revPBE gives Cu₂Ni [I4/mmm] a Fermi velocity averaged over the Fermi surface of 4.375 10⁵ m/s. PET-OMAD-S (machine-learned potential) gives zinc-blende ZnS [F4̄3m] a relative energy vs. the R3m polymorph of -0.80 meV per atom. PBEsol predicts that Hf2Zr3C5 [R-3m] has a volume of 12.5 Å3/atom. PBEsol predicts that MoTiSi₄ [Amm2] has a density of electronic states g(E) within roughly 0.2 eV on either side of the Fermi level of 0.615 states/eV per atom. PBE+D3(BJ) gives Al₂SSe₂ [P3m1] (P = 3 GPa) a computed smallest direct gap of 1.268 eV. PBE predicts that AlGaLu₂O₆ [Cm] (remark: doubtful) has an average Lu-site bond length (first coordination sphere) of 2.198 Å. PBE predicts that TaNbC [P3m1] has a density of electronic states g(E) within roughly 0.2 eV on either side of the Fermi level of 0.287 states/eV per atom, a Fermi velocity averaged over the Fermi surface of 3.253 10⁵ m/s, a Hill-averaged shear modulus GH of 127.0 GPa, a VRH Young's modulus of 324.0 GPa, a C11 of 440.7 GPa and a C12 of 150.1 GPa. HSE06@PBE gives CsICl₂ [R3̄m] a computed band gap of 3.21 eV. PBEsol gives a sheet of NbMoS4 (+0.75% uniaxial strain in its plane, at right angles to a shortest lattice vector) a cell length a of 3.227 Å, a b-axis length of 5.646 Å, a mean nearest-neighbour (NN) spacing of 2.412 Å, a height difference Δz between the highest and lowest atoms of 3.112 Å, a shortest bond length from S to its first coordination sphere of 2.407 Å and a first-shell S bond distance (max.) of 2.461 Å. HSE03 gives a two-dimensional (2D) nanosheet of MoWS₄ (in-plane uniaxial ε = +3%, ⊥ shortest lattice translation) a computed smallest direct gap of 2.036 eV. LDA gives MnLaSi [P4/nmm] (alternating spin-up and spin-down (110) planes) (remark: doubtful: it includes the strain energy of another functional's geometry) an energy referenced to the solution from a ferromagnetic initial guess of -11.27 meV per Mn atom. PBE predicts that Pb₂CuZr [P4/nmm] has a computed band gap of 0.00 eV.